Ni2UB2C (I4/mmm), uniaxial strain ε = +1.5% along [110]
functional: DFT (PBEsol)
cell length a: 3.470 Å
c-axis lattice parameter: 10.40 Å
mass density: 10.32 g cm⁻³
mean distance to the closest neighbouring atom: 1.842 Å
minimum distance from Ni to its nearest neighbors: 2.050 Å
maximum first-shell Ni–neighbour separation r_max: 2.050 Å

Cr2ThGe2 (I4/mmm), at 7.5 gigapascals
functional: DFT (PBEsol)
volume per atom: 16.8 Å³/atom

Cu2SrGeO4 (I-42m)
functional: SevenNet-l3i5 (machine-learned potential)
ΔHf: -1.46 eV/atom

chalcopyrite MgGeAs2, at 1 gigapascals
functional: MACE-MPA-0 (machine-learned potential)
volume per atom: 25.2 Å³/atom

PdWZr6 (I4/mmm)
functional: DFT (r2SCAN)
density of states N(E) averaged over approximately EF ± 0.2 eV: 1.123 states/eV per atom
Voigt–Reuss–Hill shear modulus: 41.63 GPa
Young's modulus (Voigt–Reuss–Hill average): 111.3 GPa
single-crystal elastic constant C11: 170.2 GPa
single-crystal elastic constant C12: 92.75 GPa
single-crystal elastic constant C13: 89.88 GPa

beta-Sn
functional: RPA@r2SCAN
energy difference ΔE relative to the diamond-type (A4) structure: 72.24 meV atom⁻¹

HgV (P21/m), in the VAu lattice
functional: mBEEF
magnetic moment per atom: 0.13 μB/atom

Al2CoRh (Fm-3m)
functional: rSCAN
theoretical band gap Eg: 0.00 eV